Formula, Symmetry, System, Theory, Computed band gap [eV], measured
O4 Pt1 Ru1, Cmmm, at 2 GPa, HSE06, 0.00, -
Al1 Co2 Ni1, P4/mmm, at 12 GPa, r2SCAN, 0.00, -
Cs2TlInBr4, P2/m, -, GW (G₀W₀@r2SCAN), 4.45, -
Au1 Ge1 Sc1, P63mc, "+1% uniaxial strain along [11-20], other dimensions held", r2SCAN, 0.00, -
chalcopyrite MgSiN2, -, at 20 GPa, GW (G₀W₀@HSE06), 5.48, MgSiN2 (Pna21) at ambient pressure: band gap 5.6 eV (X-ray emission and absorption)
Hf1 P2 V3, I4mm, -, PBEsol+DMFT, 0.00, -
Pd1 W3, Pm-3n, -, rSCAN, 0.00, -
rutile SnO2, P42/mnm, -, LDA, 1.08, band gap 3.7 eV (n-type)
ordered InP0.5Sb0.5, C2/m, -, HISS, 0.00, -
Ge1 Mo1 Si1, P4/mmm, -, HISS+SOC, 0.00, -
GaIn3N4, Pmn21, -, HSE06, 1.15, -
Co1 Zr5, P4/mmm, -, HSE06, 0.00, -